Calculations on a Zn atom (neighbours O at 1.87, 1.92 and 2.01 Å; H at 1.65 Å; nearest metal Zn at 2.87 Å; 1.65 Å from the defect) at an O vacancy holding two H (charge 0; as two H on metals; the missing O was bonded to 2 In, 1 Ga and 1 Zn; nearest metals Ga at 1.7 Å, Zn at 2.0 Å, In at 2.2 Å, In at 2.6 Å and Zn at 3.3 Å) in amorphous phase of InGaZnO₄ (3 K/ps quench) with r²SCAN (remark: such values missed their lab check; a learned potential made the glass) yield an electric quadrupole interaction constant C_Q(⁶⁷Zn) of -21.8 MHz and a quadrupolar asymmetry of 0.75.